vanadia [Pmma, no. 51] (on the lattice of Ta2O5) was studied in DFT-PBEsol, where its DOS within ~0.4 eV of EF equals 0.240 states/eV per atom.
Ba4SbNbS8 [C2/m, no. 12] was studied in DFT-PBE (remark: doubtful), where its DOS within ~0.4 eV of EF equals 0.192 states/eV per atom.